Computed values

[DFT-r2SCAN] (100)-oriented tetragonal LaAuN surface (space group P4/nmm), 7.3 Å film: surface formation energy = 1.27 J/m2
[PBEsol+DMFT] (110)-oriented cubic MnRhSb surface (space group F-43m), 4.2 Å film: maximum dynamically screened moment of a d shell in the paramagnetic state = 4.039 Bohr magnetons, maximum short-time (τ = 0) d-shell moment = 4.118 Bohr magnetons
[HISS] Ti4Ir3, (10-10) film, about 13 Å thick, with Hf for the outermost Ti: calculated band gap = 0.00 eV
[SevenNet-l3i5 (machine-learned potential)] (100)-oriented tetragonal Fe3Ni4Ga surface (space group I4/mmm), 7.1 Å film: surface formation energy = 2.01 J/m2
[DFT-r2SCAN] cubic Cs2MnI6 (space group Fm-3m): calculated density = 4.691 g/cm^3, mean NN distance = 3.029 Å, lattice parameter along the a axis = 11.53 Å, mean bond length at the Cs site for 12-fold coordination = 4.079 Å
[DFT-r2SCAN] rhombohedral potassium hexafluoroosmate(V) (space group R-3), (11-20) slab, 11.3 Å film: surface formation energy = 0.12 J/m2
[DFT-r2SCAN] cubic K2MnH6 (space group Fm-3m), substitutional Al on the Mn site, 1 in 4: lattice parameter along the a axis = 8.115 Å, average distance from the impurity site to the 6 nearest atoms = 1.733 Å, atomic volume change ΔΩ/Ω0 = -0.870 %
[DFT-r2SCAN] monoclinic LaFeGe2 (space group P21/m): lattice parameter along the a axis = 4.450 Å, unit-cell edge length b = 4.293 Å, cell length c = 8.332 Å, calculated density = 7.327 g/cm^3, mean NN distance = 2.515 Å, mean bond length at the Ge site for 3-fold coordination = 2.485 Å
[DFT-PBEsol] (11-20)-oriented rhombohedral PtNi2Si3 surface (space group R3m), 3.7 Å film: calculated band gap = 0.00 eV
[DFT-r2SCAN] Ba2IrPdIn4 (space group Amm2), (010) surface, 9.0 Å film: electronic DOS in a window of about ±0.2 eV centered on the Fermi energy = 0.494 states/eV per atom
[DFT-r2SCAN] rhombohedral La6MoO12 (space group R-3), substitutional P on the O site (next to 4 La), 1 in 24: cell spin magnetic moment = 1 Bohr magnetons
[DFT-r2SCAN] orthorhombic Zr3AlS (space group Cmcm), neutral missing Zr atom (15-fold site), 30-atom cell, from the pure elements: energy of formation = 2.87 eV
[optB88-vdW] orthorhombic In2Ag4BiSb (space group Amm2): electronic DOS in a window of about ±0.4 eV centered on the Fermi energy = 0.366 states/eV per atom
[r²SCAN+D3(BJ)] rhombohedral ordered Mg0.5Cd0.5S0.75Te0.25 (space group R3m), neutral missing Cd atom (site 1 of 2), 32-atom cell, from the pure elements (remark: doubtful: it includes the strain energy of another functional's geometry): energy of formation = 4.11 eV
[DFT-r2SCAN] (11-20)-oriented trigonal Ni2CuIn2 surface (space group P3m1), 6.3 Å film: mean NN distance = 2.493 Å, slab thickness between the outermost nuclei = 4.556 Å, minimum nearest-neighbour distance = 2.445 Å
[DFT-PBEsol] monoclinic Y6AuAg5 (space group P2/m) (remark: doubtful: it relaxed to a cell whose proportions differ from the given one's by over 8%): formation energy from the elements = -0.44 eV/atom